{"compound": "ZnSnS₂", "space_group": "Cm, no. 8", "system": "isolated sheet, 3 monolayers", "method": "rev-vdW-DF2", "remark": "doubtful", "ionisation energy [eV]": 5.98}
{"compound": "Bi₂BaO₆", "space_group": "P3̄1m, no. 162", "system": "(112̄0) surface, t_film = 8.4 Å", "method": "DFT (LDA)", "ionisation energy [eV]": 7.08}
{"compound": "ZrCdF₆", "space_group": "Fm3̄m, no. 225", "system": "(001) surface, t_film = 16.9 Å", "method": "HSEsol", "ionisation energy [eV]": 11.36}
{"compound": "ScRbS₂", "space_group": "R3̄m, no. 166", "system": "(112̄0) surface, t_film = 11.4 Å", "method": "r2SCAN+D3(BJ)-ATM", "ionisation energy [eV]": 4.54}
{"compound": "MgLiH₃", "space_group": "R3̄, no. 148", "system": "(112̄0) surface, t_film = 5.0 Å", "method": "DFT-PBEsol", "ionisation energy [eV]": 4.87}
{"compound": "Al₃InP₄", "space_group": "Cm, no. 8", "system": "(010) surface, t_film = 7.9 Å", "method": "DFT-r2SCAN", "ionisation energy [eV]": 5.93}
{"compound": "Cu₂O", "space_group": "Pn3̄m, no. 224", "system": "(311) surface, t_film = 7.6 Å", "method": "DFT-r2SCAN", "ionisation energy [eV]": 5.27, "lab value": "Cu2O (Pn-3m): ionisation energy 5.15 eV (photoemission threshold)"}
{"compound": "tetragonal KBH₄", "system": "(100) surface, t_film = 7.0 Å", "method": "LAK", "ionisation energy [eV]": 6.72}
{"compound": "LaZnPS", "space_group": "R-3m", "system": "(11-20) surface, 6.5 Å film", "method": "DFT-HSE06", "ionisation energy [eV]": 4.59}
{"compound": "Al₂PAs", "space_group": "I4̄2d, no. 122", "system": "(110) surface, t_film = 9.8 Å", "method": "HLE16", "ionisation energy [eV]": 6.86}
{"compound": "NaRb₂P", "space_group": "P6₃/mmc, no. 194", "system": "(101̄0) surface, t_film = 9.1 Å", "method": "r2SCAN+SOC", "ionisation energy [eV]": 2.10}
{"compound": "AlPSe₃", "space_group": "R3, no. 146", "system": "isolated sheet, 2 monolayers", "method": "DFT (LDA)", "remark": "doubtful", "ionisation energy [eV]": 4.59}
{"compound": "Te₂Se", "space_group": "P6₃mc, no. 186", "system": "isolated sheet, 1L", "method": "r2SCAN+D3(BJ)", "remark": "doubtful", "ionisation energy [eV]": 5.84}
{"compound": "SnTeS₄", "space_group": "Pmn2₁, no. 31", "system": "isolated sheet, 4 monolayers", "method": "HSE06+D3(BJ)", "ionisation energy [eV]": 6.25}
{"compound": "LuLiS₂", "space_group": "I4₁/amd, no. 141", "system": "(101) surface, t_film = 9.5 Å", "method": "HISS+SOC", "ionisation energy [eV]": 6.89}
{"compound": "InSbTe₃", "space_group": "Pnma, no. 62", "system": "isolated sheet, 1L", "method": "r2SCAN+rVV10+SOC", "ionisation energy [eV]": 5.01}